r²SCAN+rVV10 gives the band of the skeletal bend at N bonded to two C and two W (mixed with the rock of CH3 bonded to N; symmetric W-N stretch of N bonded to two C and two W; the higher in wavenumber of 2 such; one mode per cell) at the reacting site after the step SiMe3(NMe2) → SiMe3* + NMe2* on (2×1)-O on W(110), 0.5 ML, threefold hollow adsorption (simulation cell of 1.1 nm²) (remark: the product may have lower forms) a contribution of the assigned motion to the band of 50 %.

CCSD(T)//ωB97X-D3(BJ) predicts that the gas-phase dissociative ionization e⁻ + HfCl3(OAc) → HfCl3⁺ + OAc + 2 e⁻ (remark: not checked against measurements) has a 0 K thermochemical threshold energy of 13.59 eV.

r²SCAN on HSE06 geometries gives the Y–F complex (Y_Hf–F_O) in HfO4Si (I41/amd) (charge +1, spin 1/2, about Cs symmetry, nucleus: O with 1 Si at 1.60 Å and 2 Hf at 2.14 to 2.30 Å, 2.66 Å from the atom with the most spin, mean of 2 alike) (remark: in a test radical the isotropic part was over 25% off the all-electron value) an isotropic hyperfine interaction with the oxygen-17 nucleus of -6.07 MHz and an anisotropic part b of the ¹⁷O hyperfine interaction (A∥ = a_iso + 2b) of -10.6 MHz.

PBE0-D3(BJ)//ωB97X-D3(BJ) gives the gas-phase dissociative ionization e⁻ + Nb(SiMe3)F4 → NbF4⁺ + SiMe3 + 2 e⁻ (remark: not checked against measurements) a 0 K thermochemical threshold energy of 10.14 eV.

r²SCAN+rVV10//rev-vdW-DF2 gives the I-transfer step Al(CH3CH(CH2)CH3)3* + CuI* → Al(CH3CH(CH2)CH3)3I* + Cu* on Al/Cu-terminated η2-CuAl(001) (b < c < a axis setting) (remark: the same calculation in rev-vdW-DF2 missed its lab check; a pose with a barely broken bond is lower; only an estimate, as no saddle converged; the top lies below the separated reactants or products) an energy barrier measured from the isolated adsorbed reactants of 0.75 eV.

r²SCAN+rVV10 gives a gain peak (mostly the O-H stretch of weakly hydrogen-bonded OH bonded to Hf and Si) in the infrared difference spectrum (after less before, reacting groups only, field normal to the surface, 20 cm-1 line width) of the step O-H* + O-Hf(OMe)3* → (O)2Hf(OMe)2* + MeOH (earlier: Hf(OMe)4 monomer binds at O-H and loses OMe as MeOH) on amorphous SiO2 with a surface OH density of 4.1 nm⁻² (simulation cell of 1.5 nm²) (remark: such values missed their lab check in r2SCAN+rVV10; one small patch, and a learned potential made the glass; the product may have lower forms) a harmonic vibrational frequency of 3715 cm⁻¹.

r²SCAN+rVV10 predicts that the reaction Si-O + NH3 → Si-NH2 + H-O of one molecule with one Si-O bond in amorphous ZrSiO4 (at one 1.68 Å bond picked as typical, with the attacked Si bonded to 4 O, and the leaving O to 2 Si and 1 Zr at angles of 87° and 123° to the bond, at the transition state) (remark: a learned potential made the glass; other bonds change too; the highest of 3 saddles; a higher saddle may lie on the way) has an attacked-Si Bader charge of 3.21 e, a partial charge (Bader) on the leaving O of -1.57 e, a net Bader charge on the reacting molecule's N of -1.42 e and a net Bader charge on the transferring H of 0.42 e.

DFT (PBEsol) gives a Zr monomer on bare MgO(100) (remark: the same calculation in r2SCAN+rVV10 missed its lab check on barriers; functionals disagree on its spin) a hopping barrier along the easiest diffusion direction of 0.700 eV.

rev-vdW-DF2 gives subsurface interstitial N under the Si-terminated hexagonal MoSi2(10-11) surface (the most weakly bound atom of an adsorbed layer of 5.6 N atoms/nm² (4 per cell), with the others left on the surface, most stable site 2.15 to 4.3 Å deep) (remark: the layer reconstructs the surface, and other reconstructions may be lower) a z(N) − z(top atoms of clean surface) of -2.52 Å, a nearest N–Si separation of 1.77 Å, a nearest N–Mo separation of 1.99 Å, a distance from N to its nearest N neighbor in the adlayer of 3.07 Å and a Bader effective charge of N of -1.92 e.

PBEsol with a finer k-mesh on r²SCAN+rVV10 geometries gives a shorted capacitor of polar (Pca21) Hf0.5Zr0.5O2 (001) between Nb-ended NbN(111) electrodes (8 cation planes thick, ordered alloy, rock-salt NbN strained to fit the film, abrupt single-domain model, polarization counted from cubic fluorite) (remark: the same calculation in HSE06 missed its lab check; an electrode reconstructed; a band edge may be pinned at the Fermi level; electrons in the film probably pin an interface's barrier) an electron barrier height for polarization directed toward the interface of 0.34 eV.

transition-state theory with Eckart tunneling on ωB97M-V//ωB97X-D3(BJ) predicts that the gas-phase reaction WOCl3F + HF → WOCl2F2 + HCl (remark: this method missed its lab check on rates) has a log10 k at 100 °C (high-pressure limit, k in cm³ molecule⁻¹ s⁻¹) of -16.4, a log10 k at 200 °C (high-pressure limit, k in cm³ molecule⁻¹ s⁻¹) of -15.8, a log10 k at 300 °C (high-pressure limit, k in cm³ molecule⁻¹ s⁻¹) of -15.3 and a log10 k at 400 °C (high-pressure limit, k in cm³ molecule⁻¹ s⁻¹) of -15.0.

HSE06-D3//r²SCAN+rVV10 gives Hf(NMe2)4 adsorbed on hydroxylated monoclinic ZrO2(001), with 7.5 bridging OH per nm² (coverage 0.93 per nm², reacted: HfC8H26N4 (with H2 from the surface, on O)) (remark: not checked against measurements; other products may be lower) a reactive adsorption energy from the gas (negative if exothermic) of -3.27 eV.